Simulation summary

Crystal & System & Theory & Remark & Result \\
\hline
amorphous SiO2 with 4.1 OH per nm² & reaction O-H* + Hf(MeCp)2Me(OMe) → O-Hf(MeCp)2(OMe)* + CH4 (Hf(MeCp)2Me(OMe) = methoxo(methyl)bis(methylcyclopentadienyl)hafnium) at a full inhibitor layer of trimethoxy(propyl)silane (bound by Si(nPr)(OMe)3 + H* → SiC5H13O2* + CH4O; 2.8 per nm²), less one molecule per cell,, 1.45 nm² cell & rev-vdW-DF2//r2SCAN+rVV10 & not checked against measurements; one patch of a glass that a learned potential made; the separated products may be too high; the slab has a lower form & reaction energy from the separated reactants to the separated products -1.43 eV \\
low-density amorphous InGaZnO₄ (5.24 g/cm³) & Ga atom (bonded to 4 O at 1.80 to 1.92 Å), defect-free, quenched sample 8 & LAK on r2SCAN geometries & such values missed their lab check; a learned potential made the glass & C_Q (e²qQ/h) of ⁷¹Ga -18.6 MHz \\